Calculated properties

ordered Cs0.25Rb0.5K0.25H [P4/mmm, No. 123] / r2SCAN (remark: without LO-TO splitting) / top zone-centre optical mode: 642 cm⁻¹
CaY3Pt4Cd2 [C2, No. 5] / HSE06 / DOS within ~0.4 eV of E_F: 0.441 states/eV per atom / ΔE_mix vs. Immm Ca2Pt2Cd and Immm Y2Pt2Cd: 0.879 meV atom⁻¹
NbTiMo2Si4 [Pm, No. 6] / r2SCAN+rVV10 / computed energy gap: 0.00 eV
MnW3B8 [Fmmm, No. 69] / PBEsol (remark: not the ground state) / computed energy gap: 0.00 eV